Simulation summary

formula & system & theory & remark & segregation energy from the same sort of site in bulk RuAl (negative if bound) (most stable site) [eV] \\
\hline
chlorine incorporated on ruthenium sites at the Σ9 symmetric tilt GB (plane (221), rotation axis [1$\bar{1}$0]) in CsCl-type RuAl & 1.25 solute atoms per nm² & DFT (PBEsol) & not checked against measurements & -1.67 \\